Computed values

When CaLaCu2Ga2 (P-3m1) is calculated with r²SCAN, the Fermi-level density of states is 0.81 per eV per atom. We ran r²SCAN on Cu2InRuO6 (P-1) and found that its m_h* at 17° from [101] is 2.4 mₑ, its m_h* (28° from a*) is 4.0 mₑ and its effective mass of holes at 27° to the ac-plane normal is 12 mₑ. We ran r²SCAN on Hf5CN4 (R-3m) and found that its ε″ (interband, 3 eV) is 2.0 and its ε″ (interband, 5 eV) is 5.1. We ran r2SCAN shifted to the HSE06 gap on CaCuGe2O6 (C2/c) and found that its long-wavelength index of refraction is 1.79, its optical dielectric constant is 3.22, its index of refraction n for 589 nm light is 1.82, its birefringence in the long-wavelength limit is 0.061, its Δn at 589 nm is 0.066 and its Abbe number V_d is 39. We ran r²SCAN on Rb2KYF6 (P21/c) and found that its second-order elastic constant C11 is 48.7 GPa, its second-order elastic constant C12 is 30.8 GPa, its second-order elastic constant C13 is 24.0 GPa, its second-order elastic constant C22 is 52.6 GPa, its second-order elastic constant C23 is 20.9 GPa and its second-order elastic constant C33 is 56.9 GPa. When Y4SbPSe2 (P2/m) is calculated with r2SCAN+rVV10, the closest Y–P contact distance is 2.82 Å, the closest Y–Se contact distance is 2.88 Å and the closest Y–Sb contact distance is 2.97 Å. When Sc5IrPt4 (P4/mmm) is calculated with r²SCAN, the spectral width of the hyperbolic regime is 0.00 eV and the ⟨ε_2^inter⟩ (800–2500 nm) is 17. We ran r²SCAN on Mg4RhPt2 (R-3m) and found that its ε″ (interband, 3 eV) is 8.6 and its ε″ (interband, 5 eV) is 3.8.